crystal & method & calculated minimum direct band gap [eV] & experiment \\
\hline
chalcopyrite ZnGeN2 & r²SCAN & 2.042 & ZnGeN2 (orthorhombic, Pna21): band gap = 3.3 eV \\